DFT results

substitutional B on the Ta site in amorphous Ru50Ta50 (mean over sites) was studied in DFT-r2SCAN (remark: not checked against measurements; a learned potential made the glass; only 1 site gave a value; sites were chosen for an easy hop of the host's atom), where its activation barrier for a jump into an adjacent vacant Ta site equals 0.93 eV.

Within B2GP-PLYP-D3(BJ)//ωB97X-D3(BJ), the gas-phase DEA reaction TiCl(OH) + e⁻ → Ti(OH)⁻ + Cl (remark: not checked against measurements) is found to have a thermodynamic threshold energy at 0 K of 4.52 eV.

Within optB88-vdW//r²SCAN+rVV10, the reaction C2H3O2* + H2 → AcOH + H* at a full inhibitor layer of acetic acid (bound by AcOH → C2H3O2* + ½ H2; 6.7 per nm²) on bare (111) face of copper (1.48 nm² cell) (remark: r2SCAN+rVV10 missed its lab check on layers' densities and losses; other bonds change too) is found to have a ΔE, separated reactants → adsorbed products of 0.20 eV, a net reaction energy with reactants and products at infinite separation of 0.94 eV and an energy of desorption of the volatile product of 0.74 eV.

Within DFT-HSE06, the ruthenium interstitial in alpha-GeTe (remark: a lower state may be missing; a further charge may be stable; a charge may not be stable; this method missed its lab check) is found to have a most positive thermodynamically stable charge state of 1 e.

An F atom (bonded to Mo, and to Hf of the surface; one of 3 alike) of intact adsorbed MoF6 on hydroxylated monoclinic HfO2(-111), with 2.3 terminal OH and 2.3 bridging OH per nm² (coverage 0.76 per nm²) was studied in PBEsol ΔSCF on r²SCAN+rVV10 geometries (remark: its lab check passed, but had no case like this; partly dissociated, with a bond stretched by over 18%), where its F 1s core-level binding energy (CLBE, from the surface's pre-adsorption vacuum level, aligned to one measured peak) equals 689.99 eV.

An In atom (bonded to 5 O; 3.98 Å from the defect) at an O vacancy (charge 0; the missing O was bonded to 3 In; nearest metals In at 1.8 Å, In at 1.9 Å, In at 2.5 Å, In at 3.2 Å and Zn at 3.5 Å) in amorphous InGaZnO_x (In/Ga/Zn molar ratio 2/1/2) was studied in HSE06 on r²SCAN geometries (remark: such values missed their lab check, which had only other elements; a learned potential made the glass), where its ¹¹⁵In quadrupole coupling C_Q (eQV_zz/h) equals -275 MHz.

An O atom (bonded to 1 Ga and 3 Zn; to 4 Zn without the defect; 2.93 Å from the defect) at an O vacancy (charge 0; the missing O was bonded to 2 Ga and 1 Zn; nearest metals Ga at 1.3 Å, Ga at 1.3 Å, Zn at 3.0 Å, Zn at 3.0 Å and Zn at 3.5 Å) in amorphous In-Ga-Zn oxide (In:Ga:Zn = 1:3:6) was studied in DFT-r2SCAN (remark: not checked against measurements; a learned potential made the glass; includes a lasting rearrangement of the glass; with the core hole its sign may differ), where its initial-state chemical shift of the O 1s binding energy from its mean in the defect-free film equals 0.05 eV and its initial-state contribution to the O 1s binding energy shift, referenced to the same atom with no defect present equals 0.30 eV.

Within DFT-r2SCAN, Be on Si's site next to interstitial O in 4H-SiC (space group P63mc) (4H polytype, charge -2, Cs symmetry, local vibrational mode: the highest of 5, mainly a stretch of C-O) is found to have a fractional contribution of the defect's oxygen atom to the kinetic energy of the mode of 0.47, a mode KE fraction on one C (1.42 Å from defect O) of 0.44, a fractional contribution of the defect's beryllium atom to the kinetic energy of the mode of 0.06 and a tilt of the defect O atom's oscillation direction away from the c-axis of 13 deg.

the isolated neutral Sr–Cd diatomic system (lowest electronic state found) was studied in scalar-relativistic r²SCAN, where its energy gap between the two lowest electronic configurations found at 0.7 Å equals 0.64 eV, its energy gap between the two lowest electronic configurations found at 1.3 Å equals 0.97 eV, its energy gap between the two lowest electronic configurations found at 1.4 Å equals 0.77 eV, its energy gap between the two lowest electronic configurations found at 1.5 Å equals 0.59 eV, its energy gap between the two lowest electronic configurations found at 1.6 Å equals 0.43 eV and its energy gap between the two lowest electronic configurations found at 1.8 Å equals 0.15 eV.

Within DFT-HSE06, a cobalt-on-indium substitution in bixbyite In2O3 (space group Ia-3, #206) (S6-symmetric In site, neutral) is found to have a smallest eigenvalue of the on-site force-constant matrix of Co of 21.0 eV/Å², an on-site force constant of Co along the intermediate principal axis of 21.7 eV/Å² and an on-site force constant of Co along the stiffest direction of 21.7 eV/Å².

Within harmonic transition-state theory on rev-vdW-DF2, the reaction CHCHCCH2O* + O* → CHCHCCHO* + OH* on Ru(10-15) (remark: this method missed its lab check on barriers) is found to have a log10 of the forward rate constant in site⁻¹ s⁻¹ at 200 °C and unit coverages of -2.6, a log10 of the forward rate constant in site⁻¹ s⁻¹ at 300 °C and unit coverages of 0.2, a log10 of the forward rate constant in site⁻¹ s⁻¹ at 400 °C and unit coverages of 2.2 and a 300 °C reverse rate constant per site at unit coverages, log10(k/s⁻¹) of -0.8.

the reaction SiH2CH3* → CH3* + SiH2* on Ru/Si-terminated CsCl-type RuSi(110) was studied in RPBE//rev-vdW-DF2, where its forward barrier Ea,fwd, referenced to the adsorbed reactant equals 1.33 eV.

the gas-phase dissociative ionization e⁻ + RuOCl → RuCl + O⁺ + 2 e⁻ was studied in ωB97M-V//ωB97X-D3(BJ) (remark: not checked against measurements; a ground state's spin is unsure), where its thermodynamic threshold energy at 0 K equals 18.16 eV.

A Ga atom (bonded to 4 O at 1.81 to 1.91 Å) in amorphous In-Ga-Zn oxide (In:Ga:Zn = 1:1:2) (defect-free, quenched sample 1) was studied in LAK on r²SCAN geometries (remark: such values missed their lab check; a learned potential made the glass), where its ⁷¹Ga quadrupolar coupling constant C_Q equals -17.3 MHz.

Within r²SCAN+rVV10//rev-vdW-DF2, Mo(NH2)Br4 bound to the (001) face of β-Mo2N terminated by both molybdenum and nitrogen (remark: the same calculation in rev-vdW-DF2 missed its lab check; may include the slab's own magnetism) is found to have a formation energy referenced to solid Mo and gas-phase HBr, NH3 and H2 of -8.52 eV.

Within LAK on r²SCAN geometries, GaAs (F-43m) with S on 1.56% of the As sites (3.4×10²⁰ cm⁻³) (periodic array of neutral dopants, at the undoped r2SCAN lattice, no spin-orbit coupling) (remark: the same calculation in HSE06 missed its lab check; the sampled k-points may miss some valleys) is found to have an increase in the optical gap ΔEg,opt (undoped host, equal electron density in jellium) of 0.520 eV, an optical effective mass of the undoped host with the same number of electrons added in a jellium background of 0.190 m₀ and an unscreened ħω_p (undoped host, same electron count, jellium background) of 1.58 eV.

Mg at the Rh/TiN coincidence phase boundary with (111) planes facing each other and Ti-terminated TiN (one solute atom per 1.00 nm², matched at 16:13 surface cells, rotated by 13.9°, TiN strained by -0.4% and -0.4%) was studied in DFT-PBEsol (remark: not checked against measurements; an idealized interface, with no sites tried inside the TiN), where its min E_seg vs. substitutional solute in bulk Rh (E_seg < 0: segregation favored) equals -0.15 eV.

Within HSE06 on r²SCAN geometries, an O atom (bonded to 3 In at 2.07 to 2.14 Å) in amorphous InGaZnO_x (In/Ga/Zn molar ratio 4/1/1) (defect-free, quenched sample 3) (remark: such values missed their lab check; a learned potential made the glass) is found to have a NQCC C_Q for ¹⁷O of 2.90 MHz.

Within r²SCAN+rVV10, the reaction Si-CH3 + H2O → Si-OH + CH4 of one molecule with one Si-CH3 bond in hydrogenated amorphous silicon carbonitride (SiCN:H) with 39% H (modelled as Si36N22C28H54) (at one 1.87 Å bond picked for a low transition state, with the attacked Si bonded to 2 N and 2 C, and the leaving C to 3 H and 1 Si at angles of 109°, 110° and 114° to the bond) (remark: not checked against measurements; the glass is a bond-switching model) is found to have an initial-state energy (molecule next to the bond) referenced to the free gas and the bare glass of -0.59 eV.

the isolated neutral F–Ni diatomic system (lowest electronic state found, positive if the Ni end is positive) was studied in scalar-relativistic r²SCAN, where its electric dipole moment μ(r = 0.4 Å) equals -0.27 D, its electric dipole moment μ(r = 0.45 Å) equals -0.87 D, its electric dipole moment μ(r = 0.5 Å) equals -1.40 D, its electric dipole moment μ(r = 0.6 Å) equals -0.58 D, its electric dipole moment μ(r = 0.7 Å) equals -1.15 D and its electric dipole moment μ(r = 0.8 Å) equals -1.38 D.

Within r²SCAN+rVV10, one triplet O2 molecule in Si32P4O74 model of phosphosilicate glass with one phosphorus atom per eight silicon atoms (at one cell's lowest site, centred 3.09 Å from the nearest atom of the undisturbed glass, closest contact O to O 3.09 Å, at rest) (remark: the glass is a bond-switching model; the search can miss sites where the gas takes an electron or reacts) is found to have a highest harmonic normal-mode frequency of the gas species with the glass network fixed of 1630 cm⁻¹, an ω_harm of the guest (2nd highest mode, fixed host) of 80 cm⁻¹, a 3rd highest harmonic frequency of the guest (host atoms fixed) of 80 cm⁻¹, a guest harm. vib. freq. (4th highest, glass fixed) of 70 cm⁻¹, a guest harm. vib. freq. (5th highest, glass fixed) of 70 cm⁻¹ and a guest harm. vib. freq. (6th highest, glass fixed) of 40 cm⁻¹.

Within HSE06 (relaxed in HSE06), interstitial chlorine in amorphous InGaZnO4 (Fermi level at the conduction band minimum, against ½Cl2) (remark: a learned potential made the glass; not checked against measurements) is found to have a site-to-site variation (standard deviation) of ΔHf for the defect with charge -1 of 0.48 eV.

hfac ligand loss from Rh(hfac)(CO)* to give Rh(CO)* and hfac* on Rh(211) (hfac: hexafluoroacetylacetonate) was studied in harmonic transition-state theory on r²SCAN+rVV10//rev-vdW-DF2 (remark: the same calculation in rev-vdW-DF2 missed its lab check on barriers; the slab's lower magnetic state isn't used), where its log10 of the forward rate constant in s⁻¹ at 200 °C equals 4.2, its log10 of the forward rate constant in s⁻¹ at 300 °C equals 5.6, its log10 of the forward rate constant in s⁻¹ at 400 °C equals 6.6 and its 300 °C reverse rate constant per site at unit coverages, log10(k/s⁻¹) equals 4.6.

Within rev-vdW-DF2, SiIN(C(CH3)(NCH(CH3)2))(CH(CH3)2) adsorbed on Si-terminated NiSi2(111) is found to have a Si–I bond length in the adsorbate of 2.52 angstrom.